DFT results

compound, system, experimental value, functional, electron work function [eV]
rock-salt NbC(001) slab, 17.9-Å-thick slab, NbC (Fm-3m): work function 3.8 eV, GGA-PBEsol, 3.81